First-principles data

Compound  Symmetry  System  Method  Remark  Formation energy [eV]
In2Pt9Mo  P4/mmm, no. 123  neutral vacant Pt site (Va_Pt) (site 2 of 4), 24-atom cell, chemical potentials of the pure elements  PET-OMat-S (machine-learned potential)  -  0.71
Al4InP2As3  Cm, no. 8  neutral vacant Al site (Va_Al) (site 2 of 4), 30-atom cell, chemical potentials of the pure elements  r2SCAN+rVV10  doubtful: it includes the strain energy of another functional's geometry  4.98
BaLaBi  I4/mmm  neutral La-on-Ba antisite, 30-atom cell, from the pure elements  r2SCAN+SOC  doubtful: it includes the strain energy of another functional's geometry  0.59
Nb4TaSi3  C2/c, no. 15  neutral Nb antisite on the Ta site (Nb_Ta), 32-atom cell, chemical potentials of the pure elements  HSE  doubtful: it includes the strain energy of another functional's geometry  -0.13